Calculated properties

With r2SCAN, we obtain for Hg1 Mg2 S1 Se3 Zn1 (space group No. 8) a calculated band gap of 1.71 eV.

With optB88-vdW, we obtain for Br4 Cl2 Cs1 Li1 Te1 (space group No. 5) (remark: doubtful) a hole mass (harmonic mean over directions) of 7.369 m_e.

Calculations on F6 Na1 Rh1 (space group No. 148) (under biaxial strain of +1% in the (0001) plane) with WC yield a net magnetic moment of 0.25 μB/atom.

With HSE06, we obtain for Ni1 Pd2 Si4 (space group No. 12) ([100] axis strained uniaxially by +1.6%) a volume of 14.7 Å³/atom.

With PBEsol, we obtain for Mn2FePtPd2 (space group P4mm) (remark: not the ground state) a net magnetic moment of 1.96 μB/atom.

Calculations on BiTlF6 (space group Fm-3m) (-1.2% uniaxial strain along [001]) with GLLB-SC (remark: doubtful: the differences between the cells may be largely numerical noise or rounding) yield a hole mass (harmonic mean over directions) of 0.867 m_e.

Experimentally, Ta2O5 (phase not stated) has a refractive index of 2.28 (at 400 nm). With BEEF-vdW, we obtain for Ta2O5 (ditantalum pentoxide) (space group No. 62) an onset of strong absorption (10 per μm) of 3.785 eV, a reflectance at 589 nm of 16.11 %, a refractive index at 589 nm of 2.341, an extinction coefficient at 589 nm of 0.000, a refractive index at 193 nm of 2.011 and an extinction coefficient at 193 nm of 1.207.

With HISS+SOC, we obtain for Y2OsPt3Si4 (space group P-4m2) (+1.2% biaxial strain in the (001) plane) a calculated band gap of 0.00 eV.

Calculations on ordered Mg0.5Zn0.5Se (space group No. 160) with GW (G0W0 from PBEsol) yield a calculated band gap of 2.70 eV.

Calculations on Al1 Ga1 P2 Se4 Te4 (space group No. 1) ([100] axis strained uniaxially by +0.5%) with HISS yield a calculated band gap of 1.75 eV.

With PET-OMat-S (machine-learned potential), we obtain for Al6 Ca1 Sc1 (space group No. 123) a volume of 18.5 Å³/atom.

Calculations on Ge1 Mn1 Te4 (space group No. 12) with optB86b-vdW (remark: doubtful: it includes the strain energy of another functional's geometry) yield a formation energy of -0.09 eV/atom.

With PET-MAD-S 1.6 (machine-learned potential), we obtain for V7AlN2 (space group Fm-3m) a formation energy of -0.65 eV/atom.

Calculations on Rh4 Sc1 Zn1 Zr2 (space group No. 166) (under biaxial strain of +3% in the (11-20) plane) with rMS-RPBEl yield a density of states within about 0.2 eV of the Fermi level of 0.514 states/eV per atom.

With r²SCAN+D3(BJ), we obtain for monoclinic ferrocene (C10H10Fe) a lowest optical phonon at the zone centre (negative if imaginary) of 41.12 cm⁻¹.

With OFR2, we obtain for Hf1 Nb1 Pt2 S8 (space group No. 12) a density of states within about 0.4 eV of the Fermi level of 0.242 states/eV per atom.

With PBEsol, we obtain for Co2 Fe1 Ni1 Pt4 (space group No. 10) (under biaxial strain of +1% in the (100) plane) a density of states within about 0.2 eV of the Fermi level of 1.160 states/eV per atom, a spin polarisation near the Fermi level of -58.07 %, a largest spin moment on one atom of 2.894 μB, an energy relative to the unstrained cell of 3.244 meV/atom and a mean in-plane stress, positive in tension of 3.917 GPa.

With SCAN+rVV10, we obtain for Pb4 Se1 Te4 Zn1 (space group No. 139) a mean electron effective mass of 0.23 m_e.

With HISS, we obtain for Ir1 Na1 S2 (space group No. 164) (remark: without LO-TO splitting) a highest zone-center phonon frequency of 358 cm-1.

Calculations on BaDyO6I (space group P312) with PBEsol yield a volume of 16.7 Å³/atom.

Calculations on Au6InAl (space group P4/mmm) with PBEsol yield a volume of 17.2 Å³/atom.

With r2SCAN, we obtain for Al2 Ir3 Ta1 (space group No. 123) (pressure: 10 GPa) a change in volume of -3.394 %.

With EAM (force field), we obtain for Ag5 Cu3 (space group No. 10) a volume of 15.2 Å³/atom.

With PBEsol, we obtain for Nb3 Si2 Sn2 Ti1 (space group No. 164) (20% unlike-species pairs, P-3m1 ordering) a volume of 18.6 Å³/atom.